rhombohedral MgYScHfO$_{6}$ [No. 146]
functional: DFT-PBEsol
remark: without LO-TO splitting
highest phonon wavenumber at q = 0 (without LO–TO splitting): 661 cm-1

PbS2 [Pa-3]
functional: sX-LDA
calculated smallest valence-to-conduction band gap at the same k-point: 1.456 eV

YCuTl5 [P4/mmm]
functional: DFT-HSE06
remark: without LO-TO splitting
highest phonon wavenumber at q = 0 (without LO–TO splitting): 129 cm-1

cubic IrIn$_{2}$ [No. 225]
functional: DFT-PBEsol
calculated electronic band gap: 0.0 eV

monoclinic Sn$_{5}$Te [No. 12]
functional: SOGGA
heat of formation: -0.1 eV atom⁻¹

trigonal Sr$_{3}$Hf$_{2}$PbO$_{9}$ [No. 164]
functional: TM
heat of formation: -2.9 eV atom⁻¹

Ge5Si3 [Cm], -1% biaxial strain in the (010) plane
functional: DFT-HSE06
calculated smallest valence-to-conduction band gap at the same k-point: 1.238 eV
strain energy E$_{s}$: 2.662 meV per atom
average in-plane normal stress (+ tensile, − compressive): -1.984 GPa

monoclinic MgCu$_{2}$SnSe$_{3}$Te [No. 8]
functional: DFT-r2SCAN
frequency of the lowest Γ-point optical mode (negative values denote imaginary frequencies): 54.49 cm-1